Task: estimate the r²SCAN+rVV10 result for the etch step (*Si)(*SiH)2SiH + NF2(g) → (*Si)(*SiH)2Si• + NHF2(g) (NF2• taking H) on hydrogen-terminated silicon (110) with one Si-H bond per top-layer atom (1.25 nm² cell) (remark: its k-points omit Γ, so the gap may be too wide).
Answer: slab valence band maximum (VBM) including surface states, relative to vacuum, before reaction -5.31 eV, E_LUMO − E_vac of the slab before reaction -3.23 eV and highest occupied energy level of the slab relative to vacuum after the reaction step and removal of any gaseous product -5.07 eV

Q: What does r²SCAN+rVV10 give for the etch step F2(g) → F (on a further H) + F (on a further Si), with the surface's N-Si and Si-N and N-H and Si-N parted, which frees HF, with the surface's N-Si, N-Si and N-N formed (the first reaction of F2 near the Si-N back bond (to *NH) of (*N)2(*NH)SiF) on non-crystalline Si₃N₄ with areal densities of 4.3 fluorine atoms/nm² and 4.3 NH groups/nm² (at a site with one Si that starts bonded to F at 1.59, N at 1.69, N at 1.80 and N at 1.84 Å, 1.16 nm² cell) (remark: one patch of a glass that a learned potential made; one site of one small amorphous model; the surface is metastable, as it has a lower form)?
A: The slab valence band maximum (VBM) including surface states, relative to vacuum, before reaction is -6.24 eV and the E_LUMO − E_vac of the slab before reaction is -2.20 eV.

Task: estimate the r²SCAN+rVV10 result for the etch step (*O)SiF3 + NF3(g) → *ONF2 + SiF4(g) (NF3 breaking the last Si-O back bond; once the site has reacted with 1 HF) on amorphous SiO₂ with 4.1 × 10¹⁴ F atoms/cm² (at the Si that starts bonded to F at 1.56, F at 1.57, F at 1.57 and O at 1.61 Å, whose 1.61 Å bond breaks, 1.45 nm² cell) (remark: one edge is a state of the slab's back; one patch of a glass that a learned potential made; one site of one small amorphous model; the surface is metastable, as it has a lower form).
Answer: slab valence band maximum (VBM) including surface states, relative to vacuum, before reaction -8.87 eV, E_LUMO − E_vac of the slab before reaction -2.41 eV and highest occupied energy level of the slab relative to vacuum after the reaction step and removal of any gaseous product -8.50 eV

Q: What does r²SCAN+rVV10 give for the etch step *AlF2 + *O + HF(g) + H2O(g) → *AlF2-F + *O-H + H2O(g), where F is shared with Al (HF splitting its H-F bond over AlF2 and O, with H2O as the proton's relay) on amorphous Al2O3 with 7.2 F per nm² (at a site with one Al that starts bonded to F at 1.65, F at 1.72, O at 1.79 and O at 1.82 Å, 1.11 nm² cell) (remark: one patch of a glass that a learned potential made; one site of one small amorphous model; the surface is metastable, as it has a lower form)?
A: The slab valence band maximum (VBM) including surface states, relative to vacuum, before reaction is -8.38 eV and the E_LUMO − E_vac of the slab before reaction is -3.91 eV.